Calculated properties

formula, space group, functional, remark, energy of mixing from K2CdGeSe4 and K2CdGeS4 in the I-42m structure [meV/atom]
Cd1 Ge1 K2 S1 Se3, "Cm, #8", SCAN, doubtful: it includes the strain energy of another functional's geometry, 3.555